First-principles data

interstitial O near the interface of SiO2 on Si3N4 (1.9 Å into the amorphous SiO2 from interface 1, bonded to 2 Si at charge +2, bonded to 2 Si at charge -2) was studied in HISS (remark: one site in one model; includes a wider rearrangement of the stack; the defect moves or rebonds away from this site; not converged with the cell's size; the same calculation in HSE06 missed its lab check), where its +2/+1 trap level above the valence band edge of amorphous Si3N4 equals 0.60 eV and its +1/0 trap level above the valence band edge of amorphous Si3N4 equals 1.33 eV.